First-principles data

rhombohedral Ti3Sn2V(PO4)6 (R3); r2SCAN+U shifted to the HSE06 gap; refractive index for 589 nm light polarised normal to the c axis 1.89; nc(589 nm) 1.67